DFT results

[r2SCAN ΔSCF on HSE06 geometries] SiO2 on Si(001), Si atom (bonded to 3 O at 1.60 to 1.62 Å and 1 Cl at 2.03 Å; bonded to the added Cl; 3.2 Å into the amorphous SiO2 from the interface) at a Si dangling bond (backed by three O) with added Cl (charge 0; 2.9 Å into the amorphous SiO2 from the interface) in a stack (remark: atoms' shifts narrowly missed their lab check; one small model of the interface; the frozen core made Si's shifts 12% too large in test molecules): core-level Si 2p binding-energy shift (relative to the same atom without the defect) = 0.86 eV
[PBEsol ΔSCF on r2SCAN geometries] alpha-quartz SiO2 in P3221, F on O's site next to P on Si's site, charge -2, atom: Si with 3 O at 1.67 to 1.72 Å, 1 F at 1.71 Å and 1 P at 2.44 Å, 1.2 Å from the defect (remark: such values missed their lab check; the frozen core may make Si's shifts 10 to 20% too large): core-level Si 2p binding-energy shift (relative to the perfect crystal) = -2.65 eV